First-principles data

formula, system, method, remark, result
methylated amorphous SiO2 with 2.8 Si-CH3/nm² and 1.4 OH/nm² (model of SiOCH), "reaction Ru(tmm)(CO)3 → Ru(tmm)(CO)2* + CO (Ru(tmm)(CO)3 = tricarbonyl(trimethylenemethane)ruthenium) at a full inhibitor layer of tris(dimethylamino)(methyl)silane (bound by SiMe(NMe2)3 + H* → SiC5H15N2* + C2H7N; 0.7 per nm²), lateral cell area 1.45 nm², under 10 Pa of gas", transition-state theory on ωB97M-V//r²SCAN+rVV10, not checked against measurements; one patch of a glass that a learned potential made; the slab may have a lower form; with estimated vibrations, "activation energy for reaction out of the adsorbed state from the Arrhenius equation at 250 °C 1.72 eV; log10[k(250 °C)/s⁻¹] for the adsorbed precursor state reacting -3.5; log10 kr (reverse reaction, kr in s⁻¹) at 250 °C 9.7; Arrhenius activation energy for product desorption into the gas phase at 250 °C 0.21 eV; 250 °C desorption rate constant of the gaseous product, as log10(k/s⁻¹) 11.9; base-10 logarithm of the reactive sticking coefficient, 250 °C -16.4"
W(110) (clean surface), "reaction TaCl5 → TaCl4* + Cl* at a full inhibitor layer of butanethiol (bound by BuSH → C4H9* + S* + ½ H2; 2.7 per nm²), less one molecule per cell,, lateral cell area 1.48 nm², under 10 Pa of gas", transition-state theory on optB88-vdW//r²SCAN+rVV10, "not checked against measurements; an unconfirmed saddle; the inhibitors move aside, over an unknown barrier; with estimated vibrations", "activation energy for reaction out of the adsorbed state from the Arrhenius equation at 400 °C 0.44 eV; log10[k(400 °C)/s⁻¹] for the adsorbed precursor state reacting 9.9; log10 kr (reverse reaction, kr in s⁻¹) at 400 °C 12.2; log10 of the forward rate per site in s⁻¹ at 400 °C, ignoring the reverse reaction 4.0"
Cu(111) (clean surface), "reaction HfCp(NMe2)3 → C11H22HfN3* + H* (by C-H scission; HfCp(NMe2)3 = (cyclopentadienyl)tris(dimethylamido)hafnium) at a full inhibitor layer of trichloro(propyl)silane (bound by Si(nPr)Cl3 → SiC3H7Cl2* + Cl*; 2.0 per nm²), less one molecule per cell,, lateral cell area 1.48 nm², under 10 Pa of gas", transition-state theory on rev-vdW-DF2//r²SCAN+rVV10, "not checked against measurements; an unconfirmed saddle; the inhibitors move aside, over an unknown barrier; with estimated vibrations", "activation energy for reaction out of the adsorbed state from the Arrhenius equation at 250 °C 0.55 eV; log10[k(250 °C)/s⁻¹] for the adsorbed precursor state reacting 7.4; log10 kr (reverse reaction, kr in s⁻¹) at 250 °C 11.3; base-10 logarithm of the reactive sticking coefficient, 250 °C -0.4"
a-Si3N4 surface bearing 4.3 NH2 groups and 4.3 NH groups per nm², "reaction [C4H10O3Si]H* + Hf(NMe2)4 → [C4H10O3Si]Hf(NMe2)3* + HNMe2 (Hf(NMe2)4 = tetrakis(dimethylamido)hafnium) at a full inhibitor layer of butyltrihydroxysilane (bound by Si(nBu)(OH)3 + NH2* → SiC4H11O3* + NH3; 3.4 per nm²), less one molecule per cell,, lateral cell area 1.16 nm², under 10 Pa of gas", transition-state theory on rev-vdW-DF2//r²SCAN+rVV10, not checked against measurements; an unconfirmed saddle; its edge-sharing tetrahedra may be unusually reactive; one patch of a glass that a learned potential made; the reference layer relaxed to a lower form; the slab has a lower form; with estimated vibrations, "activation energy for reaction out of the adsorbed state from the Arrhenius equation at 250 °C 0.14 eV; log10[k(250 °C)/s⁻¹] for the adsorbed precursor state reacting 8.2; log10 kr (reverse reaction, kr in s⁻¹) at 250 °C 8.3; base-10 logarithm of the reactive sticking coefficient, 250 °C -0.6"
"amorphous MoO3 surface bearing 4.1 OH groups per square nanometer, a model of the native oxide on Mo metal", "reaction O-H* + butanal → O-(butanal·H)*, lateral cell area 1.46 nm², under 10 Pa of gas", transition-state theory on ωB97M-V//r²SCAN+rVV10, "r2SCAN+rVV10 missed its lab check on sticking probabilities; an upper limit; from a constrained structure, not a true saddle; one patch of a glass that a learned potential made; with estimated vibrations", "activation energy for reaction out of the adsorbed state from the Arrhenius equation at 250 °C 0.77 eV; log10[k(250 °C)/s⁻¹] for the adsorbed precursor state reacting 4.4; log10 kr (reverse reaction, kr in s⁻¹) at 250 °C 5.3; log10 of the forward rate per site in s⁻¹ at 250 °C, ignoring the reverse reaction -0.4"
amorphous WO3 with 4.1 OH/nm² (model of the native oxide on W), "reaction EtOH → OEt* + H* (by O-H scission; EtOH = ethanol), lateral cell area 1.46 nm², under 10 Pa of gas", transition-state theory on rev-vdW-DF2//r²SCAN+rVV10, this method missed its lab check on sticking probabilities; one patch of a glass that a learned potential made; with estimated vibrations, "activation energy for reaction out of the adsorbed state from the Arrhenius equation at 250 °C 0.99 eV; log10[k(250 °C)/s⁻¹] for the adsorbed precursor state reacting 4.0; log10 kr (reverse reaction, kr in s⁻¹) at 250 °C 5.7; log10 of the forward rate per site in s⁻¹ at 250 °C, ignoring the reverse reaction -1.9"
amorphous Ta2O5 with 4.7 OH/nm², "reaction O-H* + hexyne → O-(hexyne·H)* (hexyne = 3-hexyne), lateral cell area 1.27 nm², under 10 Pa of gas", transition-state theory on rev-vdW-DF2//r²SCAN+rVV10, this method missed its lab check on sticking probabilities; a lower path may exist; one patch of a glass that a learned potential made; the saddle may be that of another motion; the slab has a lower form, "activation energy for reaction out of the adsorbed state from the Arrhenius equation at 250 °C 1.37 eV; log10[k(250 °C)/s⁻¹] for the adsorbed precursor state reacting -1.7; log10 kr (reverse reaction, kr in s⁻¹) at 250 °C -7.1; base-10 logarithm of the reactive sticking coefficient, 250 °C -11.4"
bare Pt(111), "reaction MoCl5 → MoCl4* + Cl* at a full inhibitor layer of (dimethylamino)trimethylsilane (bound by SiMe3(NMe2) → SiC5H14N* + ½ H2; 1.8 per nm²), 1.67 nm² cell, gas at 10 Pa", transition-state theory on optB88-vdW//r²SCAN+rVV10, "not checked against measurements; an unconfirmed saddle; its electronic state is in doubt; the inhibitors move aside, over an unknown barrier; with estimated vibrations", "activation energy for reaction out of the adsorbed state from the Arrhenius equation at 400 °C 0.26 eV; log10[k(400 °C)/s⁻¹] for the adsorbed precursor state reacting 11.2; log10 kr (reverse reaction, kr in s⁻¹) at 400 °C 10.5; log10 of the forward rate per site in s⁻¹ at 400 °C, ignoring the reverse reaction 4.1"
"bare Ge(100), with buckled dimers (p(2×2))", "reaction PCl3 → PCl2* + Cl*, 1.28 nm² cell, gas at 10 Pa", transition-state theory on optB88-vdW//r²SCAN+rVV10, r2SCAN+rVV10 missed its lab check on sticking probabilities; a lower path may exist, "activation energy for reaction out of the adsorbed state from the Arrhenius equation at 250 °C 0.15 eV; log10[k(250 °C)/s⁻¹] for the adsorbed precursor state reacting 11.5; log10 kr (reverse reaction, kr in s⁻¹) at 250 °C -1.4; log10 of the forward rate per site in s⁻¹ at 250 °C, ignoring the reverse reaction 4.3"
amorphous Al2O3 with 7.2 OH per nm², "reaction [C3H7O]* + Mo(CO)6 → [C3H7O]Mo(CO)5* + CO at a full inhibitor layer of isopropanol (bound by iPrOH + OH* → C3H7O* + H2O; 3.6 per nm²), 1.11 nm² cell, gas at 10 Pa", transition-state theory on optB88-vdW//r²SCAN+rVV10, not checked against measurements; one patch of a glass that a learned potential made; the slab has a lower form; with estimated vibrations, "activation energy for reaction out of the adsorbed state from the Arrhenius equation at 250 °C 1.68 eV; log10[k(250 °C)/s⁻¹] for the adsorbed precursor state reacting -4.0; log10 kr (reverse reaction, kr in s⁻¹) at 250 °C 11.2; base-10 logarithm of the reactive sticking coefficient, 250 °C -15.6"
amorphous HfO2 with 6.7 OH/nm², "reaction O-H* + HfCp(NMe2)3 → O-Hf(C5H5)(NMe2)2* + HNMe2 (HfCp(NMe2)3 = (cyclopentadienyl)tris(dimethylamido)hafnium) at a full inhibitor layer of pivalic acid (bound by tBuCOOH + OH* → C5H9O2* + H2O; 3.3 per nm²), lateral cell area 1.19 nm², under 10 Pa of gas", transition-state theory on optB88-vdW//r²SCAN+rVV10, "not checked against measurements; a surface atom is drawn up, over an unknown barrier; an unconfirmed saddle; one patch of a glass that a learned potential made; with estimated vibrations", "activation energy for reaction out of the adsorbed state from the Arrhenius equation at 250 °C 2.51 eV; log10[k(250 °C)/s⁻¹] for the adsorbed precursor state reacting -16.1; log10 kr (reverse reaction, kr in s⁻¹) at 250 °C 7.5; base-10 logarithm of the reactive sticking coefficient, 250 °C -27.3"
Ru(0001) (clean surface), "reaction MoCl5 → MoCl4* + Cl* at a full inhibitor layer of bis(dimethylamino)dimethylsilane (bound by SiMe2(NMe2)2 → SiC6H17N2* + ½ H2; 1.9 per nm²), less one molecule per cell,, lateral cell area 1.57 nm², under 10 Pa of gas", transition-state theory on optB88-vdW//r²SCAN+rVV10, not checked against measurements; with estimated vibrations, "activation energy for reaction out of the adsorbed state from the Arrhenius equation at 400 °C 0.13 eV; log10[k(400 °C)/s⁻¹] for the adsorbed precursor state reacting 12.2; log10 kr (reverse reaction, kr in s⁻¹) at 400 °C 10.0; log10 of the forward rate per site in s⁻¹ at 400 °C, ignoring the reverse reaction 4.1"
bare TiN(100), "reaction Ru(tmm)(CO)3 → Ru(tmm)(CO)2* + CO* (Ru(tmm)(CO)3 = tricarbonyl(trimethylenemethane)ruthenium) at a full inhibitor layer of butylphosphonic acid (bound by BuPO3H2 → PC4H10O3* + ½ H2; 5.6 per nm²), less one molecule per cell,, 1.78 nm² cell, gas at 10 Pa", transition-state theory on rev-vdW-DF2//r²SCAN+rVV10, "not checked against measurements; from a constrained structure, not a true saddle; with estimated vibrations", "activation energy for reaction out of the adsorbed state from the Arrhenius equation at 250 °C 4.13 eV; log10[k(250 °C)/s⁻¹] for the adsorbed precursor state reacting -28.5; base-10 logarithm of the reactive sticking coefficient, 250 °C -42.9"
Mo(110) (clean surface), "reaction C2H5S* + H2 → C2H6S + H* at a full inhibitor layer of diethyl sulfide (bound by Et2S → C2H5S* + C2H5*; 2.6 per nm²), lateral cell area 1.54 nm², under 10 Pa of gas", transition-state theory on rev-vdW-DF2//r²SCAN+rVV10, r2SCAN+rVV10 missed its lab check on layers' densities and losses; the reference surface relaxed to a lower form; the saddle may be that of another motion, "activation energy for reaction out of the adsorbed state from the Arrhenius equation at 250 °C 0.58 eV; log10[k(250 °C)/s⁻¹] for the adsorbed precursor state reacting 4.7; base-10 logarithm of the reactive sticking coefficient, 250 °C -15.7"
"hydroxylated monoclinic ZrO2(-111), with 4.5 bridging OH per nm²", "reaction O-H* + Ru(EtCp)2 → O-Ru(EtCp)* + EtCpH (Ru(EtCp)2 = bis(ethylcyclopentadienyl)ruthenium) at a full inhibitor layer of aniline (bound by aniline + OH* → C6H6N* + H2O; 2.3 per nm²), 1.33 nm² cell, gas at 10 Pa", transition-state theory on HSE06-D3(BJ)//r²SCAN+rVV10, "not checked against measurements; from a constrained structure, not a true saddle; with estimated vibrations", "activation energy for reaction out of the adsorbed state from the Arrhenius equation at 250 °C 2.12 eV; log10[k(250 °C)/s⁻¹] for the adsorbed precursor state reacting -7.9; base-10 logarithm of the reactive sticking coefficient, 250 °C -16.5"
Cu2O(100) with 5.6 bridging OH/nm² (model of native copper oxide), "reaction O-H* + Hf(NMe2)4 → O-Hf(NMe2)3* + HNMe2 (Hf(NMe2)4 = tetrakis(dimethylamido)hafnium) at a full inhibitor layer of 3-hexyne (bound by hexyne + H* → C6H11*; 2.8 per nm²), less one molecule per cell,, lateral cell area 1.43 nm², under 10 Pa of gas", transition-state theory on r²SCAN+rVV10, not checked against measurements; with estimated vibrations, "activation energy for reaction out of the adsorbed state from the Arrhenius equation at 250 °C 0.51 eV; log10 of the prefactor of the reaction from the adsorbed state in s⁻¹ at 250 °C 8.6; log10[k(250 °C)/s⁻¹] for the adsorbed precursor state reacting 3.7; log10 kr (reverse reaction, kr in s⁻¹) at 250 °C 2.9; base-10 logarithm of the reactive sticking coefficient, 250 °C -8.3"
"Cl-terminated Si(100)-(2×1), one Cl per surface dimer atom", "reaction Ru(dmbd)(CO)3 → Ru(dmbd)(CO)2* + CO (Ru(dmbd)(CO)3 = tricarbonyl(2,3-dimethylbutadiene)ruthenium), lateral cell area 1.18 nm², under 10 Pa of gas", transition-state theory on optB88-vdW//r²SCAN+rVV10, r2SCAN+rVV10 missed its lab check on sticking probabilities; the saddle may be that of another motion, "activation energy for reaction out of the adsorbed state from the Arrhenius equation at 250 °C 1.70 eV; log10[k(250 °C)/s⁻¹] for the adsorbed precursor state reacting -2.4; log10 kr (reverse reaction, kr in s⁻¹) at 250 °C 9.5; base-10 logarithm of the reactive sticking coefficient, 250 °C -14.5"